First-principles data

Sr2TeI2 (space group P-3m1, No. 164), Se incorporated on the Te sublattice (Se_Te), 1 in 7 / r2SCAN (remark: doubtful: it includes the strain energy of another functional's geometry) / energy of substitution -0.51 eV
Ca4Ni (space group R-3m), Co substituting for Ni, 1 in 7 / r2SCAN+rVV10 / energy of substitution 1.23 eV
Sr3Sc2O5Te (space group P4/mmm) / r2SCAN / ΔH_f -3.23 eV per atom
Ti3Ir2NiIn2Al (space group Amm2, No. 38), (010) slab, 19.0 Å film / HSE12 / calculated band-gap energy 0.00 eV
Cs2Li3I5 (space group C2/m), (010) surface, 7.0 Å film / r2SCAN / EA 1.36 eV
CsAuSe2S (space group C2/c, No. 15), (001) slab, 7.0 Å film / HSE06 / calculated direct gap E_g,dir 2.700 eV
MgCdTe2 (space group Cm, No. 8), (010) slab, 9.2 Å film / r2SCAN / calculated band-gap energy 2.47 eV
MgCdSSe (space group Pmn21, No. 31), (100) slab, 10.4 Å film / HSE06 / surface energy γ 0.39 J/m²
Rb4K2Fe2O5 (space group Cm), In substituting for Fe (site 1 of 2), 1 in 4 / PBEsol / net spin magnetic moment per cell 5 μ_B / max. atomic spin moment m_s 3.278 μ_B
La2Sn5 (space group P2/m, No. 10), Ba incorporated on the La sublattice (Ba_La) (12-fold site), 1 in 8 / r2SCAN / density of states N(E) averaged over approximately E_F ± 0.4 eV 0.470 states/eV per atom
spinel Mg2VO4, Cl incorporated on the O sublattice (Cl_O), 1 in 16 / PBEsol+SOC / density of states N(E) averaged over approximately E_F ± 0.4 eV 0.364 states/eV per atom / net spin magnetic moment per cell 4.999 μ_B / max. atomic spin moment m_s 1.623 μ_B / maximum on-site orbital magnetic moment (absolute value) 0.054 μ_B
BaSr3TiCoO8 (space group Amm2, No. 38) / PET-OMat-S (machine-learned potential) / Voigt–Reuss–Hill shear modulus 63.21 GPa / VRH Young's modulus 159.0 GPa / ω_max(Γ) of the simulation cell 726.3 cm-1 / ΔH_mix relative to Sr4TiCoO8 (Cmmm) and Ba4TiCoO8 (Cmmm) 10.01 meV/atom / ν_VRH 0.258 / v_L (polycrystal) 5.971 km s⁻¹
Sr2InSn (space group P21/m, No. 11), La incorporated on the Sr sublattice (La_Sr) (next to 4 In and 3 Sn), 1 in 16 / r2SCAN / density of states N(E) averaged over approximately E_F ± 0.4 eV 0.474 states/eV per atom
BaScCuSe3 (space group Cmcm, No. 63), Bi incorporated on the Se sublattice (Bi_Se) (6-fold site), 1 in 18 / r2SCAN / unit-cell edge length a 4.070 Å / cell parameter along the b axis 14.01 Å / c 10.31 Å / mean distance between the dopant and the closest atom 2.602 Å / volume change per atom 1.371 %
MnFe2Co3 (space group P4/mmm, No. 123) / r2SCAN / ΔH_f -0.25 eV per atom
TaCo6Al5 (space group Cmmm, No. 65), (010) slab, 12.2 Å film / r2SCAN (remark: doubtful) / workfunction 4.84 eV
tetragonal SrHfO3, Na incorporated on the Hf sublattice (Na_Hf), 25% Na / LDA (remark: doubtful: the moment doesn't fit the electron count, so bands are partly filled on this k-mesh) / calculated maximum bandgap in the neighbourhood of the Fermi energy 4.224 eV / calculated occupied-unoccupied gap 0.000 eV; vs observed: undoped SrHfO3 (cubic perovskite, Pm-3m): band gap = 6.1 eV
Fe2Rh4Pt3 (space group C2/m, No. 12) / PBEsol (remark: not the ground state) / net magnetic moment μ 0.76 μ_B/atom
Y5InSe4 (space group I4/m) / PBEsol / average volume per atom 24.2 Å³ per atom
Cu2SiSe3 (space group Cc, No. 9), (010) slab, 5.8 Å film / r2SCAN / average distance from each atom to its closest neighbor 2.307 Å / separation of the film's two opposite outermost atomic planes 4.602 Å / minimum distance between any two atoms 2.243 Å
B27-TiB, Pb incorporated on the Ti sublattice (Pb_Ti), 25% Pb / HSE06 / density of states N(E) averaged over approximately E_F ± 0.4 eV 0.221 states/eV per atom
PbO2 (space group Pnma), Au substituting for Pb, 1 in 8 / PBEsol / density of states N(E) averaged over approximately E_F ± 0.4 eV 0.161 states/eV per atom
Y3CuAl3Ge2 (space group P-62m, No. 189) / PET-OMAD-S (machine-learned potential) / frequency of the lowest Γ-point optical mode (negative values denote imaginary frequencies) 106.7 cm-1
Au (space group Im-3m), Rh substituting for Au, 1 in 32 / PBEsol / energy of substitution 0.60 eV